First-principles data

GaInSeS (P3m1) by PBE+D3(BJ) -> cell length a 3.810 Å, lattice parameter c 16.11 Å, ρ_calc 4.847 g cm⁻³, ⟨dNN⟩ 2.509 Å, shortest In–neighbor distance in the first coordination shell 2.517 Å, longest In–X distance (X = first-shell neighbor) 2.623 Å